DFT results

With DFT-r2SCAN, we obtain for YBi3V4O16 (space group C222, no. 21) (remark: signs depend on the cell's orientation) a r41^ion of -2.35 pm/V, a r63^ion of -0.61 pm/V and a r52^ion of -0.39 pm/V. With DFT-r2SCAN, we obtain for hexagonal HoH3 (remark: In frozen waves, with the same functional and other k-points, the mode nearest to the one at 294i cm⁻¹ lies at 255i, so that frequency is doubtful) a Δa/a (%) per 1% ΔV/V of 0.30 and a linear strain along c (%) per 1% increase in volume of 0.40. With DFT-r2SCAN, we obtain for LiAsF6·H2O (space group Imma) (remark: without LO-TO splitting) a highest phonon wavenumber at q = 0 (without LO–TO splitting) of 3738 cm-1. Calculations on holes in cubic RbPbCl3 with r²SCAN+SOC yield a max. power factor/τ (T = 300 K) of 1.6 ×10¹⁰ W/(m K² s), a max. power factor/τ (T = 600 K) of 4.4 ×10¹⁰ W/(m K² s) and a max. power factor/τ (T = 900 K) of 9.1 ×10¹⁰ W/(m K² s).